Simulation summary

nickel monotelluride, (10-10)-cut slab, t ≈ 14 Å, outermost Te atoms replaced with Se | LDA | density of states within about 0.2 eV of the Fermi energy: 0.648 states/eV per atom
HfO2 (P42/nmc), (100) surface, 7.1 Å film | revPBE | ionization energy: 5.9 eV
WMoSSe3 (Cm) | PBE+D3(BJ) (remark: doubtful) | electron effective mass m*: 0.53 mₑ
ordered In<sub>0.4</sub>Ga<sub>0.2</sub>Al<sub>0.4</sub>P (Cm, monoclinic), neutral antisite In on the Al sublattice (site 1 of 2), 30-atom cell, chemical potentials of the pure elements | GGA-PBE | energy of formation: 0.8 eV
MnAsS3, sheet | GGA-PBEsol (remark: not the ground state) | average distance from each atom to its closest neighbor: 2.321 Å | geometric thickness (center to center of the outermost atoms): 2.736 Å | a-axis length: 6.038 Å | mean separation ⟨d⟩ between arsenic and its 4 closest neighbors: 2.437 Å
PtGe4 (P4/nbm), (100) surface, 12.0 Å film | rev-vdW-DF2 | density of states within about 0.2 eV of the Fermi energy: 0.479 states/eV per atom
BC8, sheet, far pair | SevenNet-0 (machine-learned potential) | defect–defect interaction energy (negative if attractive): -0.006 eV
Al3SbAs2 (P3m1), (11-20) surface, 4.2 Å film | WC | ionization energy: 5.4 eV
PdPt2Co3O6 (C2/m) | PET-OMat-S (machine-learned potential) | cell volume per atom: 10 Å3/atom
fcc nickel, Pt at a substitutional site, substituted fraction x = 1/27 | PET-OMat-S (machine-learned potential) | energy of substitution: -0.2 eV
GeSSe (P2<sub>1</sub>/m, monoclinic), freestanding sheet, 1 ML | vdW-DF-cx | electron affinity: 5.7 eV
WC-type tantalum(III) nitride, neutral O interstitial defect, nitrogen-rich, 36 atoms/cell | GGA-PBEsol (remark: doubtful: it includes the strain energy of another functional's geometry) | energy of formation: -0.5 eV